{"compound": "tetragonal intermetallic Co₂Pt₂NiAl", "space_group": "P4mm, No. 99", "method": "PBEsol", "transverse speed of sound in a polycrystal [km/s]": 2.780, "elastic Debye temperature [K]": 399.8}